Calculations on monoclinic Ag$_{2}$OF$_{2}$ (C2/m, No. 12) with hybrid DFT (HSE06) yield a calculated VBM–CBM gap of 1.58 eV. Calculations on orthorhombic TiIr$_{2}$Ga$_{2}$ (Pmmn, No. 59) with DFT (r2SCAN) yield a d$_{NN}$(Ir–Ga) of 2.53 angstrom and a d$_{NN}$(Ti–Ir) of 2.56 angstrom. With DFT (r2SCAN), we obtain for monoclinic Y$_{6}$RhSe$_{5}$ (C2/m, No. 12) an average Bader volume per Y atom of 16.0 Å3, an average Bader volume per Rh atom of 34.8 Å3 and an average Bader volume per Se atom of 32.3 Å3. Calculations on tetragonal CaAl$_{4}$ (I4/mmm, No. 139) with DFT (r2SCAN) yield a density of electronic states at ε$_{F}$ of 0.28 per eV per atom. Calculations on monoclinic Ca$_{2}$NiPaO$_{6}$ (C2/m, No. 12) with r2SCAN+U yield a n(O 2p) per atom summed over filled states of 4.9 and an oxygen 2p band centre (filled states only, valence band top at zero) of -2.41 eV. Calculations on orthorhombic RbSi$_{2}$BO$_{6}$ (P2$_{1}$2$_{1}$2$_{1}$, No. 19) with DFT (r2SCAN) yield a hole effective mass along c of 22 m_e and a m$_{h}$* (∥ b) of 23 m_e. With r2SCAN+rVV10, we obtain for monoclinic CaGd$_{2}$Te$_{4}$ (P2/m, No. 10) an average electron effective mass of 0.42 m_e. Experiment gives NdAlO3 (perovskite, R-3c) a formation enthalpy of -1794.1 kJ/mol (298 K). With DFT (r2SCAN), we obtain for cubic perovskite NdAlO3 (Pm-3m) a formation enthalpy of -3.56 eV atom⁻¹. Calculations on Na2BiS3 (P-1) with DFT (r2SCAN) yield an average Bader volume per Na atom of 9.9 Å3, an average Bader volume per Bi atom of 25.8 Å3 and an average Bader volume per S atom of 33.2 Å3. Calculations on K2Ta3Cl9 (C2/m) with r2SCAN+rVV10 yield an average electron effective mass of 3.50 m_e. Calculations on the lead scandium protactinium oxide Pb2ScPaO6 (C2/m) with r2SCAN shifted to the HSE06 gap + spin-orbit coupling yield a calculated absorption onset energy minus bandgap of 0.25 eV, a lowest photon energy with direct absorption coefficient α$_{dir}$ ≥ 10 μm⁻¹ of 3.94 eV, an α$_{dir}$(589 nm) of 0.00 per μm and a limiting efficiency of a 0.5-micrometre-thick solar cell based on the direct absorption spectrum of 5.9 %. Calculations on MgRh3Ga2 (P-3m1) with DFT (r2SCAN) yield a d$_{NN}$(Rh–Ga) of 2.57 angstrom and a d$_{NN}$(Mg–Rh) of 2.61 angstrom.